Simulation summary

Crystal & Symmetry & Functional & Computed band gap [eV] \\
\hline
IrN2 & P21/c & HSE06 & 1.18 \\